DFT results

According to r²SCAN + T-matrix and Boltzmann transport, a P atom occupying an O lattice site (P_O) in monoclinic HfO2 in No. 14 (three-coordinate oxygen site with phosphorus relaxed off center, charge state -1, defect density 1 × 10^20 cm^-3, without electron-phonon scattering, orientationally averaged) (remark: this method missed its lab check on dopants that give free carriers; the defect's scattering is probably a little low; the host's anharmonic force constants fit less well than usual) has a LTC at 300 K with a 20 nm boundary MFP of 4.48 W m-1 K-1, a LTC at 300 K with a 100 nm boundary MFP of 6.54 W m-1 K-1 and a LTC at 300 K with a 1000 nm boundary MFP of 8.93 W m-1 K-1.
At the HSE06 (partly with r²SCAN force constants) + T-matrix and Boltzmann transport level, a Fe atom occupying a C lattice site (Fe_C) in 4H-SiC (4H stacking, cubic-like k site of C, charge +1, 1 unpaired electron, Fe relaxed away from the site like an interstitial beside a vacancy, free-carrier–phonon scattering omitted, defect density 1×10²⁰ cm⁻³, averaged over crystal directions) (remark: the same calculation in r2SCAN missed its lab check on dopants that give free carriers; leaves out scattering by the defect's spin or reorientation; may not be converged in the phonon mesh; from a small supercell, whose images affect the defect strongly) shows a lattice thermal conductivity κ_L at 300 K in the mass-only approximation for defect scattering of 252 W m-1 K-1.
At the PBEsol (partly with r²SCAN force constants) + T-matrix and Boltzmann transport level, interstitial C in beta-Ga2O3 in C2/m (charge +4, no free-carrier scattering, 1e20 defects/cm³, averaged over directions) (remark: the same calculation in r2SCAN missed its lab check on dopants that give free carriers; the defect's scattering is probably a little low; rough, as a distortion around the defect is nearly unstable) shows a LTC at 300 K with the defect modelled as massless and altering only the interatomic force constants of 8.76 W m-1 K-1.
At the HSE06 (partly with r²SCAN force constants) + T-matrix and Boltzmann transport level, a Ta atom occupying a Ga lattice site (Ta_Ga) in gallium arsenide GaAs (q = +1, 1 unpaired spin, defect density 1e20 cm⁻³, without phonon-carrier scattering) (remark: the same calculation in r2SCAN missed its lab check on dopants that give free carriers; leaves out scattering by the defect's spin or reorientation; from a small supercell, whose images affect the defect strongly; rough, as its distortion may be an artifact of one k-point; the force constants are rough) shows a lattice thermal conductivity κ_L at 300 K in the mass-only approximation for defect scattering of 28.8 W m-1 K-1.
According to PBEsol (partly with r²SCAN force constants) + T-matrix and Boltzmann transport, the Ta interstitial (Ta_i) in zincblende BP ([defect] = 1×10²⁰ cm⁻³, q = +1, ignoring scattering from mobile carriers) (remark: the same calculation in r2SCAN missed its lab check on dopants that give free carriers; from a small supercell, whose images affect the defect strongly) has a LTC at 300 K with the defect modelled as massless and altering only the interatomic force constants of 119 W m-1 K-1.
At the PBEsol (partly with r²SCAN force constants) + T-matrix and Boltzmann transport level, Re on Ga's site in wurtzite GaN in P63mc (charge +2, 2 unpaired electrons, no free-carrier scattering, averaged over directions) (remark: the same calculation in r2SCAN missed its lab check on dopants that give free carriers; the defect's scattering is probably a little low; leaves out scattering by the defect's spin or reorientation; from a small supercell, whose images affect the defect strongly) shows a 300 K lattice thermal conductivity at a defect density of 1E17 cm-3 of 224 W m-1 K-1, a lattice thermal conductivity at 300 K for a defect concentration of 1 × 10¹⁸ cm⁻³ of 216 W m-1 K-1, a κ_L at 300 K with 1 × 10¹⁹ defects/cm³ of 172 W m-1 K-1, a κ_latt(300 K) at a defect concentration of 1×10²⁰ cm⁻³ of 83.2 W m-1 K-1 and a lattice thermal conductivity κ_L (300 K, 1e21 defects/cm³) of 28.5 W m-1 K-1.
According to PBEsol (partly with r²SCAN force constants) + T-matrix and Boltzmann transport, Si on O's site in ZnInGaO4 in R3m (ordered model, (1 Zn + 3 In)-coordinated O site, charge +4, Si relaxed off the site, like an interstitial beside a vacancy, no free-carrier scattering, averaged over directions) (remark: the same calculation in r2SCAN missed its lab check on dopants that give free carriers; the defect's scattering is probably a little low; rough, as it's largely extrapolated to long waves; the real, disordered material conducts heat much less well; rough, as an atom is too loosely held to be harmonic) has a lattice thermal conductivity κ_L (300 K, 1e21 defects/cm³) of 4.46 W m-1 K-1.
According to r²SCAN + T-matrix and Boltzmann transport, a Sb atom occupying a Zn lattice site (Sb_Zn) in zinc telluride ZnTe ([defect] = 1×10²⁰ cm⁻³, q = +1, ignoring scattering from mobile carriers) (remark: this method missed its lab check on dopants that give free carriers; the defect's scattering is probably a little low) has a LTC at 300 K with a 20 nm boundary MFP of 2.30 W m-1 K-1, a LTC at 300 K with a 100 nm boundary MFP of 4.00 W m-1 K-1 and a LTC at 300 K with a 1000 nm boundary MFP of 5.90 W m-1 K-1.
According to PBEsol (partly with r²SCAN force constants) + T-matrix and Boltzmann transport, the B interstitial (B_i) in gallium phosphide GaP (q = +1, without phonon-carrier scattering) (remark: the same calculation in r2SCAN missed its lab check on dopants that give free carriers; the defect's scattering is probably a little low; from a small supercell, whose images affect the defect strongly) has a 300 K lattice thermal conductivity at a defect density of 1E17 cm-3 of 95.8 W m-1 K-1, a lattice thermal conductivity at 300 K for a defect concentration of 1 × 10¹⁸ cm⁻³ of 87.3 W m-1 K-1, a κ_L at 300 K with 1 × 10¹⁹ defects/cm³ of 57.0 W m-1 K-1, a κ_latt(300 K) at a defect concentration of 1×10²⁰ cm⁻³ of 25.6 W m-1 K-1 and a lattice thermal conductivity κ_L (300 K, 1e21 defects/cm³) of 9.83 W m-1 K-1.
At the r²SCAN + T-matrix and Boltzmann transport level, a S atom occupying an O lattice site (S_O) in α-Al2O3 in No. 167 (charge state +4, off-site S (interstitial–vacancy-like), free-carrier scattering neglected, defect concentration 1×10²⁰ cm⁻³) (remark: this method missed its lab check on dopants that give free carriers; the defect's scattering is probably a little low) shows an in-plane (⊥ c) lattice thermal conductivity at 300 K of 24.2 W m-1 K-1 and a lattice contribution to the thermal conductivity in the c direction at 300 K of 24.5 W m-1 K-1.
At the PBEsol (partly with r²SCAN force constants) + T-matrix and Boltzmann transport level, V on In's site in wurtzite InN in P63mc (charge +2, no free-carrier scattering, 1e20 defects/cm³, averaged over directions) (remark: the same calculation in r2SCAN missed its lab check on dopants that give free carriers; the defect's scattering is probably a little low; the change in the bonds probably reaches beyond the atoms calculated; from a small supercell, whose images affect the defect strongly; the host's gap nearly or wholly closes in this functional) shows a κ_L (300 K, defect IFC perturbation only) of 61.1 W m-1 K-1.
At the PBEsol (partly with r²SCAN force constants) + T-matrix and Boltzmann transport level, a S atom occupying a N lattice site (S_N) in β-Si3N4 (isotropic average, 1 × 10²⁰ cm⁻³ defects of charge -1 at the N(2c) site on the C_3 axis, excluding scattering by free carriers) (remark: the same calculation in r2SCAN missed its lab check on dopants that give free carriers; the defect's scattering is probably a little low; this method makes the pure crystal's conductivity far too high) shows a κ_L (300 K, defect IFC perturbation only) of 92.2 W m-1 K-1.
At the PBEsol (partly with r²SCAN force constants) + T-matrix and Boltzmann transport level, Br on Si's site in diamond cubic Si in Fd-3m (charge +2, 1 unpaired electron, no free-carrier scattering) (remark: the same calculation in r2SCAN missed its lab check on dopants that give free carriers; leaves out scattering by the defect's spin or reorientation; from a small supercell, whose images affect the defect strongly) shows a 300 K lattice thermal conductivity at a defect density of 1E17 cm-3 of 131 W m-1 K-1, a lattice thermal conductivity at 300 K for a defect concentration of 1 × 10¹⁸ cm⁻³ of 125 W m-1 K-1, a κ_L at 300 K with 1 × 10¹⁹ defects/cm³ of 99.9 W m-1 K-1 and a κ_latt(300 K) at a defect concentration of 1×10²⁰ cm⁻³ of 53.1 W m-1 K-1.
According to r²SCAN + T-matrix and Boltzmann transport, a Se atom occupying an O lattice site (Se_O) in bixbyite In2O3 in No. 206 (charge state +4, off-site Se (interstitial–vacancy-like), free-carrier scattering neglected, defect concentration 1×10²⁰ cm⁻³) (remark: this method missed its lab check on dopants that give free carriers; the defect's scattering is probably a little low) has a LTC at 300 K with a 20 nm boundary MFP of 2.72 W m-1 K-1, a LTC at 300 K with a 100 nm boundary MFP of 3.74 W m-1 K-1 and a LTC at 300 K with a 1000 nm boundary MFP of 5.66 W m-1 K-1.
According to r²SCAN + T-matrix and Boltzmann transport, an Ir atom occupying a Ge lattice site (Ir_Ge) in zincblende Ge0.5Si0.5 in No. 216 (ordered approximant, zero net defect charge, unpaired electrons: 1) (remark: this method missed its lab check; leaves out scattering by the defect's spin or reorientation; the real, disordered material conducts heat much less well) has a 300 K lattice thermal conductivity at a defect density of 1E17 cm-3 of 125 W m-1 K-1, a lattice thermal conductivity at 300 K for a defect concentration of 1 × 10¹⁸ cm⁻³ of 109 W m-1 K-1, a κ_L at 300 K with 1 × 10¹⁹ defects/cm³ of 72.7 W m-1 K-1 and a κ_latt(300 K) at a defect concentration of 1×10²⁰ cm⁻³ of 31.0 W m-1 K-1.
At the PBEsol (partly with r²SCAN force constants) + T-matrix and Boltzmann transport level, interstitial C in zinc-blende InP in F-43m (charge +2, no free-carrier scattering, 1e20 defects/cm³) (remark: the same calculation in r2SCAN missed its lab check on dopants that give free carriers; the defect's scattering is probably a little low; from a small supercell, whose images affect the defect strongly) shows a LTC at 300 K with a 20 nm boundary MFP of 3.00 W m-1 K-1, a LTC at 300 K with a 100 nm boundary MFP of 5.12 W m-1 K-1 and a LTC at 300 K with a 1000 nm boundary MFP of 7.36 W m-1 K-1.